{"compound": "bare NiAl(110)", "system": "surface Ni atom (bonded to H, 6 Al and 4 Ni, and to Si of the adsorbate; level with the adsorbate-free surface's top heavy atom; one of 2 alike) beside intact adsorbed SiH4, coverage 1.08 per nm²", "method": "r2SCAN on r2SCAN+rVV10 geometries", "remark": "partly dissociated, with a bond stretched by over 18%", "Bader charge on Ni in the ground state [e]": -1.35, "atoms-in-molecules (AIM) charge on Ni with the core vacancy present and its charge counted [e]": -0.58}
{"compound": "otherwise clean 1 ML Ge/Si(001)-(2×1)", "system": "reaction SiH2Cl* → SiH2* + Cl* (decomposition of an adsorbed fragment; the group's Cl moves to a surface Ge atom that is three or more bonds from its site, and its Si atom bonds to a surface Ge atom that is two bonds from its site) at the two atoms of one dimer (Ge-SiH2Cl and Ge-Cl), lateral cell area of 2.36 nm²", "method": "HSE06-D3(BJ)//r2SCAN+rVV10", "remark": "r2SCAN+rVV10 missed its lab check on barriers; a state with two lone dangling bonds may have a lower, spin-polarized form", "energy barrier [eV]": 0.90, "Ea,rev [eV]": 0.53}
{"compound": "parallel-aligned MoSe2 bilayer with the top layer shifted halfway from AbA BcB to AbA CaC stacking", "system": "ε_biaxial = +4%, registry given bottom first, anions in caps", "method": "HSE06-D3(BJ) on r2SCAN+rVV10 geometries", "remark": "not checked against measurements; sensitive to the layer spacing, which this method didn't relax", "E − E(AbA BcB) [meV per unit cell]": 33.62}
{"compound": "AlCl3 adsorption on fluorinated monoclinic HfO2(001), bridging F coverage 7.6 nm⁻²", "system": "intact molecule, surface coverage 0.95 nm^-2", "method": "HSE06-D3//r2SCAN+rVV10", "remark": "not checked against measurements; one of several forms of this termination; counts from the monomer, though the vapour can be largely dimers; the surface is metastable, as it has a lower form", "electronic adsorption energy ΔE_ads, exothermic negative [eV]": -2.52}